Zn4B6O12Te (I-43m), at 600 K
functional: r²SCAN
median speed (heat carriers): 3.7 km/s

tetragonal YCo2RhB (#123)
functional: r2SCAN + spin-orbit coupling
magnetic anisotropy constant: -0.86 MJ/m³
magnetic anisotropy energy: -0.18 meV per magnetic atom

CaIrIn5 (P4/mmm), 193Ir Mössbauer spectrum
functional: r²SCAN
quadrupole splitting (Ir): 0.35 mm/s
field gradient Vzz (Ir): 2.24 ×10²¹ V/m²
field gradient's asymmetry (Ir): 0.00

SnS(100) on top of MgAl2Se4(0001)
functional: r2SCAN+rVV10 with HSE06 band edges
remark: this method missed its lab check
conduction offset (film less substrate): -0.02 eV

tetragonal Hf2Co6B (#123)
functional: r2SCAN + spin-orbit coupling
orbital moments (spins along c, Hf): -0.015 μB
orbital moments (spins along c, B): 0.003 μB
orbital moments (spins along a, Hf): -0.013 μB
orbital moments (spins along a, B): 0.000 μB

triclinic FeNi3Pt (#2)
functional: r2SCAN + spin-orbit coupling
orbital moments (spins along [1 0.18 −0.33], Fe): 0.062 μB
orbital moments (spins along [1 0.18 −0.33], Pt): 0.099 μB
orbital moments (spins along [−0.14 1 0.29], Fe): 0.058 μB
orbital moments (spins along [−0.14 1 0.29], Pt): 0.100 μB

orthorhombic MgCdTe2 (#31)
functional: r2SCAN+rVV10 and r2SCAN
hole polaron mass: 0.73 m_e

NaLiCr2Se4 (Imma)
functional: r2SCAN + spin-orbit coupling
magnetic anisotropy constant: 0.0034 MJ/m³
magnetic anisotropy energy: 0.0016 meV per magnetic atom

NiRh6Ir (C2/m), 193Ir Mössbauer spectrum
functional: r²SCAN
quadrupole splitting (Ir): -0.33 mm/s
field gradient Vzz (Ir): -1.91 ×10²¹ V/m²
field gradient's asymmetry (Ir): 0.93

tetragonal BaMg2IrGa (#123)
functional: r²SCAN
plasma frequency: 2.98 eV
rms Fermi velocity: 5.78 ×10⁵ m/s
resistivity times mean free path: 34.4 ×10⁻¹⁶ Ω m²
lowest plasma frequency: 2.60 eV
highest plasma frequency: 3.62 eV
resistivity times mean free path along best axis: 20.6 ×10⁻¹⁶ Ω m²

Ir2HfSn (P63/mmc), 193Ir Mössbauer spectrum
functional: r²SCAN
quadrupole splitting (Ir): -3.83 mm/s
field gradient Vzz (Ir): -24.8 ×10²¹ V/m²
field gradient's asymmetry (Ir): 0.00

NiAs-type BaO, H at an interstitial site, in the growth limit that most favours this defect
functional: r2SCAN with HSE06 band edges
remark: further charges may be stable
formation energy with Fermi level in mid gap: 0.61 eV

trigonal SrPtWO6 (#149)
functional: r²SCAN
rms displacement at 298 K (Sr, c): 0.079 Å
rms displacement at 298 K (Sr, perpendicular to c): 0.098 Å
rms displacement at 298 K (Pt, c): 0.078 Å
rms displacement at 298 K (Pt, perpendicular to c): 0.063 Å
rms displacement at 298 K (W, c): 0.084 Å
rms displacement at 298 K (W, perpendicular to c): 0.067 Å

hexagonal NdPdZn (#189)
functional: r²SCAN
lowest plasmon: 12.24 eV

Na2HgPdCl6 (P1)
functional: r2SCAN+rVV10
field gradient Vzz (Hg): -45.0 ×10²¹ V/m²
field gradient's asymmetry (Hg): 0.11
quadrupole coupling size (Hg): 421 MHz
highest NQR line (Hg): 211 MHz

IrF3 (Fd-3m)
functional: r²SCAN
field gradient Vzz (Ir): 3.28 ×10²¹ V/m²
field gradient's asymmetry (Ir): 0.00
quadrupole coupling size (Ir): 64.8 MHz
highest NQR line (Ir): 32.4 MHz